Calculated properties

r2SCAN+rVV10 gives Cd5STe4 [R3m] a mean atomic volume of 33 A^3/atom. PBEsol+D3(BJ) predicts that trigonal Al2AsGaP2 [P3m1, No. 156] (uniaxially strained by +2% along [11-20]) has a strain energy of 2.988 meV per atom and a uniaxial normal stress (compression negative) of 2.311 GPa.